Computed values

spinel Cr<sub>4</sub>InAgS<sub>8</sub> / r2SCAN+SOC / orbital moment μ<sub>L</sub> of Ag for spins parallel to the a axis: 0.005 Bohr magnetons / orbital moment μ<sub>L</sub> of Cr for spins parallel to the a axis: -0.020 Bohr magnetons
strontium lanthanum silver telluride (SrLaAgTe<sub>3</sub>) in P2<sub>1</sub>/m, no. 11 / r2SCAN+rVV10 / calculated lowest direct bandgap: 1.00 eV / calculated fundamental gap including spin–orbit effects: 0.88 eV
intermetallic YAuIn<sub>5</sub> in P4/mmm, no. 123 / r2SCAN / volume per atom: 24.4 Å3/atom
MgIr2Al in Fm-3m / r2SCAN / λ<sub>dip</sub> (reflectance): 670 nm / dip reflectivity R<sub>dip</sub>: 36 %
rubidium calcium oxide (Rb<sub>6</sub>CaO<sub>4</sub>) in P6<sub>3</sub>mc, no. 186 / r2SCAN / Rb 4p electron count per atom (filled states): 6.0 / normalized first moment of the occupied Rb 4p projected density of states about the VBM: -11.03 eV / O 2p electron count per atom (filled states): 5.4 / normalized first moment of the occupied O 2p projected density of states about the VBM: -0.52 eV
tin bismuth antimonide (Sn<sub>2</sub>BiSb) in R-3m, no. 166 / r2SCAN+rVV10 / closest Sn–Sb contact distance: 3.06 Å / closest Sn–Bi contact distance: 3.13 Å
intermetallic TiWCr in I4mm, no. 107 / r2SCAN / Ti 3d projected DOS at the Fermi level (states/eV per Ti atom): 0.75 / W 5d projected DOS at the Fermi level (states/eV per W atom): 0.60 / Cr 3d projected DOS at the Fermi level (states/eV per Cr atom): 1.08
calcium silver germanide (Ca<sub>5</sub>Ag<sub>2</sub>Ge) in I4/mcm, no. 140 / r2SCAN / average Bader charge of Ca: 1.28 e / average Bader charge of Ag: -1.85 e / average Bader charge of Ge: -2.72 e
palladium ruthenium telluride (Pd<sub>2</sub>RuTe<sub>2</sub>) in Ibam, no. 72 / r2SCAN / V<sub>zz</sub>(Pd): 3.61 ×10²¹ V/m² / (V<sub>xx</sub> − V<sub>yy</sub>)/V<sub>zz</sub> at the Pd site: 0.88 / size of the Pd NMR quadrupolar coupling C<sub>Q</sub>: 57.7 MHz / max. NQR freq. (Pd): 15.5 MHz / V<sub>zz</sub>(Ru): -3.80 ×10²¹ V/m² / (V<sub>xx</sub> − V<sub>yy</sub>)/V<sub>zz</sub> at the Ru site: 0.71
Sc3Mg3PdGe2 in P-62m / r2SCAN / ratio of absorption cross-section to particle volume for a small sphere suspended in water at wavelengths of 400 to 700 nm: 15 μm²/μm³ / ratio of absorption cross-section to particle volume for a small sphere suspended in water at wavelengths of 700 to 1350 nm: 5.3 μm²/μm³
lutetium copper germanide (Lu<sub>3</sub>Cu<sub>4</sub>Ge<sub>4</sub>) in Immm, no. 71 / r2SCAN / λ<sub>dip</sub> (reflectance): 520 nm / dip reflectivity R<sub>dip</sub>: 44 %
zirconium tin oxide (Zr<sub>5</sub>Sn<sub>3</sub>O) in P6<sub>3</sub>/mcm, no. 193 / r2SCAN / calculated band gap: 0.00 eV
HfBiSrKO<sub>6</sub> in F-43m, no. 216 / r2SCAN / electron DOS mass m<sub>de</sub>: 0.78 m0 / CB effective density of states at 300 K: 1.7e+19 per cm³ / splitting between the lowest and second-lowest conduction bands: 4.08 eV / valence-band hole effective mass: 2.1 m0 / valence-band density-of-states effective mass: 7.1 m0 / valence band effective density of states N<sub>v</sub> at 300 K: 4.8e+20 per cm³
Fr2TlLaCl6 in Fm-3m / r2SCAN+rVV10 / E<sub>form</sub>: -2.27 eV/atom
zinc silicide (ZnSi<sub>64</sub>) in P-43m, no. 215 / HSE06 / calculated band gap: 0.16 eV
intermetallic Sr<sub>2</sub>MgCu<sub>3</sub>Ga<sub>4</sub> in P-4m2, no. 115 / r2SCAN / ħω_p (intraband, unscreened): 5.52 eV / lowest principal unscreened plasma frequency: 4.45 eV / lowest-energy plasmon: 12.50 eV / localized surface plasmon resonance quality factor −ε<sub>1</sub>/ε<sub>2</sub> at 633 nm: 1.2 / α<sub>s</sub> (opaque sample): 28 % / T<sub>vis</sub> of a 10 nm film: 39 %